First-principles data

Crystal; Case; Functional; Remark; Reactive chemisorption energy, gas-phase reference (negative = exothermic) [eV]
MoO2Cl2 on the bare molybdenum (110) surface; coverage 0.89 per nm², reacted: split into MoCl (on Mo), 2 × O (on Mo) and Cl (on Mo), 2 Mo-O and 1 Mo-Cl bonds opened; rev-vdW-DF2; "the same calculation in r2SCAN+rVV10 missed its lab check; other products may be lower"; -5.30
GaEt3 adsorbed on Si(100)-(2×1), with one F on each dimer atom; coverage 0.85 per nm², reacted: split into GaC4H10F (with F from the surface, unbound) and C2H5 (on Si), 1 Ga-C bond opened; RPBE-D3//r2SCAN+rVV10; "not checked against measurements; other products may be lower"; -1.23
WF6 adsorbed on fluorinated bixbyite In2O3(111), with 3.4 bridging F per nm²; coverage 0.56 per nm², reacted: split into WF5 (on In and O) and F (on In), 1 W-F bond opened; r2SCAN+rVV10; "not checked against measurements; other products may be lower"; -2.15
NH2 adsorbate on the (101) surface of α-cristobalite SiO2 bearing 2.4 Me3SiO– and 2.4 OH groups per nm²; coverage 0.61 per nm², reacted: its N on 1 Si, CH3 came loose from the slab, and in the surface 1 Si-C bond opened; HSE06-D3//r2SCAN+rVV10; "not checked against measurements; one of several forms of this termination; other products may be lower"; -0.88
SiH3(NMe2) adsorbed on Ir(111), with a quarter layer of O in fcc hollows (2×2); coverage 0.98 per nm², reacted: split into SiC2H7N (on Ir and O), H (on Ir) and OH (with O from the surface, unbound), 2 Si-H bonds opened; vdW-DF2; "not checked against measurements; other products may be lower"; -2.73
clean amorphous HfO2 with adsorbed H2O; coverage 0.84 per nm², reacted: split into OH (on Hf) and H (on O), 1 O-H bond opened; ωB97M-V//r2SCAN+rVV10; "not checked against measurements; one small patch, and a learned potential made the glass; other products may be lower"; -1.86
CF3COOH on unpassivated Cu2O(111); coverage 0.81 per nm², reacted: split into C2O2F3 (on Cu) and H (on O), 1 O-H bond opened; ωB97M-V//r2SCAN+rVV10; "not checked against measurements; other products may be lower"; -1.87
AlMe2Cl adsorbed on GaAs(110), with one OH on each top Ga and one H on each top As; coverage 0.74 per nm², reacted: AlC2H8OCl (with H2O from the surface, on Ga); RPBE-D3//r2SCAN+rVV10; "not checked against measurements; counts from the monomer, though the vapour can be largely dimers; the surface is metastable, as it has a lower form; other products may be lower"; -1.84